Calculated properties

orthorhombic Mg<sub>2</sub>SnGeN<sub>4</sub> (Pmn2<sub>1</sub>), K interstitial defect
functional: a hydrogen-like model (on r2SCAN's band mass)
remark: a hydrogen-like estimate
donor ionisation energy (E<sub>C</sub> − E<sub>D</sub>): 0.03 eV
depth of the defect's deepest level from the nearer band edge: 0.03 eV

rhombohedral CdGa<sub>4</sub>Sb<sub>4</sub>S (R3m), Ag interstitial defect
functional: a hydrogen-like model (on r2SCAN+rVV10's band mass)
remark: a hydrogen-like estimate
donor ionisation energy (E<sub>C</sub> − E<sub>D</sub>): 0.01 eV
depth of the defect's deepest level from the nearer band edge: 0.01 eV

cubic Mg<sub>2</sub>C (Fm-3m), Si interstitial defect
functional: r2SCAN, against HSE06's band edges
donor ionisation energy (E<sub>C</sub> − E<sub>D</sub>): 0.13 eV
defect acceptor level above the valence band edge: 1.35 eV

orthorhombic BaTi<sub>4</sub>O<sub>9</sub> (Pmmn), As interstitial defect
functional: r2SCAN, against HSE06's band edges
donor ionisation energy (E<sub>C</sub> − E<sub>D</sub>): 0.84 eV
defect acceptor level above the valence band edge: 3.59 eV
depth of the defect's deepest level from the nearer band edge: 2.13 eV

Zn2SiO4 (R-3), Cr on Si's site
functional: r2SCAN, against HSE06's band edges
donor ionisation energy (E<sub>C</sub> − E<sub>D</sub>): 2.54 eV
defect acceptor level above the valence band edge: 4.74 eV
depth of the defect's deepest level from the nearer band edge: 2.29 eV
defect emission peak energy: 1.61 eV
classical capture barrier height in the configuration coordinate diagram: 0.70 eV

triclinic Pb<sub>2</sub>Se<sub>5</sub> (P1), Li interstitial defect
functional: r2SCAN+rVV10, against HSE06's band edges
donor ionisation energy (E<sub>C</sub> − E<sub>D</sub>): 0.57 eV
defect acceptor level above the valence band edge: 0.14 eV
depth of the defect's deepest level from the nearer band edge: 0.14 eV

cubic SrTiO<sub>3</sub> (Pm-3m), H interstitial defect
functional: a hydrogen-like model (on r2SCAN's band mass)
remark: a hydrogen-like estimate
donor ionisation energy (E<sub>C</sub> − E<sub>D</sub>): 0.00 eV
depth of the defect's deepest level from the nearer band edge: 0.00 eV

monoclinic InAl<sub>2</sub>P<sub>3</sub> (Cc), Li interstitial defect
functional: a hydrogen-like model (on r2SCAN's band mass)
remark: a hydrogen-like estimate
donor ionisation energy (E<sub>C</sub> − E<sub>D</sub>): 0.04 eV
depth of the defect's deepest level from the nearer band edge: 0.04 eV

pyrochlore Sc2Si2O7 (Fd-3m), interstitial Ni
functional: r2SCAN, against HSE06's band edges
donor ionisation energy (E<sub>C</sub> − E<sub>D</sub>): 1.88 eV
depth of the defect's deepest level from the nearer band edge: 2.64 eV

Al8SbAs7 (F-43m), Cr on Al's site
functional: r2SCAN, against HSE06's band edges
donor ionisation energy (E<sub>C</sub> − E<sub>D</sub>): 1.23 eV
defect acceptor level above the valence band edge: 1.22 eV
depth of the defect's deepest level from the nearer band edge: 0.44 eV

orthorhombic Ba<sub>5</sub>Sc<sub>6</sub>O<sub>14</sub> (Cmc2<sub>1</sub>), Ag interstitial defect
functional: r2SCAN, against HSE06's band edges
donor ionisation energy (E<sub>C</sub> − E<sub>D</sub>): 1.74 eV
depth of the defect's deepest level from the nearer band edge: 1.74 eV
defect acceptor level above the valence band edge: 3.32 eV

monoclinic Bi<sub>2</sub>(SeO<sub>3</sub>)<sub>3</sub> (P2<sub>1</sub>/c), In incorporated on the Se sublattice
functional: r2SCAN, against HSE06's band edges
donor ionisation energy (E<sub>C</sub> − E<sub>D</sub>): 3.52 eV
defect acceptor level above the valence band edge: 1.25 eV
depth of the defect's deepest level from the nearer band edge: 1.70 eV

monoclinic Cu<sub>3</sub>POSe<sub>3</sub> (Cm), Ru incorporated on the P sublattice
functional: r2SCAN, against HSE06's band edges
donor ionisation energy (E<sub>C</sub> − E<sub>D</sub>): 1.10 eV
defect acceptor level above the valence band edge: 0.67 eV
depth of the defect's deepest level from the nearer band edge: 0.60 eV

Ta3O6N (Cm), Mo on Ta's site
functional: r2SCAN, against HSE06's band edges
donor ionisation energy (E<sub>C</sub> − E<sub>D</sub>): 1.14 eV
defect acceptor level above the valence band edge: 2.65 eV
depth of the defect's deepest level from the nearer band edge: 1.14 eV

C6H4B2N2SeCl6 (C2/c), As on Se's site
functional: r2SCAN+rVV10, against HSE06's band edges
donor ionisation energy (E<sub>C</sub> − E<sub>D</sub>): 1.97 eV
defect acceptor level above the valence band edge: 1.67 eV
depth of the defect's deepest level from the nearer band edge: 0.94 eV

orthorhombic AgInS<sub>2</sub>, Pt incorporated on the In sublattice
functional: r2SCAN, against HSE06's band edges
donor ionisation energy (E<sub>C</sub> − E<sub>D</sub>): 0.98 eV
defect acceptor level above the valence band edge: 1.19 eV
depth of the defect's deepest level from the nearer band edge: 0.63 eV